Crystal & System & Method & Remark & Result \\
\hline
W (110), bare & reaction Mo(CO)6 → Mo(CO)5* + CO* at a full inhibitor layer of benzotriazole (bound by benzotriazole → C6H5N3*; 2.0 per nm²), cell footprint 1.48 nm², gas pressure set to 10 Pa & transition-state theory on r2SCAN+rVV10 & not checked against measurements; from a constrained structure, not a true saddle; with estimated vibrations & log10(k_rev/s⁻¹) at 250 °C 5.5; log10 of the one-way (forward) rate per site in s⁻¹ at 250 °C, with no reverse reaction 4.2 \\
bare TiN(100) surface & reaction MoF6 → MoF5* + F* at a full inhibitor layer of aniline (bound by aniline → C6H6N* + ½ H2; 4.5 per nm²), cell footprint 1.78 nm², gas pressure set to 10 Pa & transition-state theory on optB88-vdW//r2SCAN+rVV10 & not checked against measurements; from a constrained structure, not a true saddle; the rate leaves out the wait in a deeper state, so may be far too fast; the top may be a constrained point on the way into the layer; with estimated vibrations & log10(k_rev/s⁻¹) at 400 °C -3.3; log10 of the reactive uptake coefficient at 400 °C -7.6 \\
Ru (0001), bare & reaction Hf(NMe2)4 → C8H23HfN4* + H* (by C-H scission; Hf(NMe2)4 = tetrakis(dimethylamido)hafnium) at a full inhibitor layer of butanoic acid (bound by nPrCOOH → C4H7O2* + ½ H2; 6.3 per nm²), less one molecule per cell,, cell footprint 1.57 nm², gas pressure set to 10 Pa & transition-state theory on r2SCAN+rVV10 & not checked against measurements; a product has no bond to the surface, and might desorb; with estimated vibrations & log10(k_rev/s⁻¹) at 250 °C 1.6 \\
amorphous HfO2 surface bearing 6.7 OH groups per nm² & reaction O-H* + Hf(NMe2)4 → O-Hf(NMe2)3* + HNMe2 (Hf(NMe2)4 = tetrakis(dimethylamido)hafnium) at a full inhibitor layer of butylphosphonic acid (bound by BuPO3H2 + OH* → PC4H10O3* + H2O; 3.3 per nm²), less one molecule per cell,, cell footprint 1.19 nm², gas pressure set to 10 Pa & transition-state theory on optB88-vdW//r2SCAN+rVV10 & not checked against measurements; one patch of a glass that a learned potential made; other bonds change too; with estimated vibrations & log10(k_rev/s⁻¹) at 250 °C -1.3 \\
Mo (110), bare & reaction Mo(NMe2)4 → C8H23MoN4* + H* (by C-H scission; Mo(NMe2)4 = tetrakis(dimethylamido)molybdenum) at a full inhibitor layer of butanethiol (bound by BuSH → C4H9S* + ½ H2; 5.9 per nm²), less one molecule per cell,, cell footprint 1.54 nm², gas pressure set to 10 Pa & transition-state theory on optB88-vdW//r2SCAN+rVV10 & not checked against measurements; a higher saddle may lie on the way; a product has no bond to the surface, and might desorb; an unconfirmed saddle; with estimated vibrations & log10(k_rev/s⁻¹) at 250 °C -10.3 \\
bare Cu(111) & reaction Zr(NMe2)4 → C8H23N4Zr* + H* (by C-H scission; Zr(NMe2)4 = tetrakis(dimethylamido)zirconium) at a full inhibitor layer of butanethiol (bound by BuSH → C4H9S* + ½ H2; 6.1 per nm²), less one molecule per cell,, 1.48 nm² cell, gas at 10 Pa & transition-state theory on optB88-vdW//r2SCAN+rVV10 & not checked against measurements; a product has no bond to the surface, and might desorb; with estimated vibrations & log10(k_rev/s⁻¹) at 250 °C 2.4 \\
amorphous SiO2 with 4.1 OH per nm² & reaction O-H* + Hf(OtBu)4 → O-Hf(OtBu)3* + tBuOH (Hf(OtBu)4 = tetrakis(tert-butoxo)hafnium) at a full inhibitor layer of bis(dimethylamino)dimethylsilane (bound by SiMe2(NMe2)2 + H* → SiC4H12N* + C2H7N; 2.1 per nm²), 1.45 nm² cell, gas at 10 Pa & transition-state theory on HSE06-D3(BJ)//r2SCAN+rVV10 & not checked against measurements; one patch of a glass that a learned potential made; the slab has a lower form; with estimated vibrations & log10(k_rev/s⁻¹) at 250 °C 6.2; log10 of the reactive uptake coefficient at 250 °C -19.0 \\
amorphous Al2O3 surface bearing 7.2 OH groups per nm² & reaction [C2H3O2]* + Hf(NMe2)4 → NMe2* + [C2H3O2]Hf(NMe2)3* (Hf(NMe2)4 = tetrakis(dimethylamido)hafnium) at a full inhibitor layer of acetic acid (bound by AcOH + OH* → C2H3O2* + H2O; 5.4 per nm²), less one molecule per cell,, cell footprint 1.11 nm², gas pressure set to 10 Pa & transition-state theory on r2SCAN+rVV10 & not checked against measurements; in the adsorbed product the ligand only bridges to the surface; one patch of a glass that a learned potential made; the reference layer relaxed to a lower form; the slab has a lower form; with estimated vibrations & log10(k_rev/s⁻¹) at 250 °C -0.5 \\
bare Pt(111) & reaction MoO2Br2 → MoO2Br* + Br*, 1.07 nm² cell, gas at 10 Pa & transition-state theory on rev-vdW-DF2//r2SCAN+rVV10 & this method missed its lab check on sticking probabilities; its electronic state is in doubt & log10(k_rev/s⁻¹) at 250 °C 2.0 \\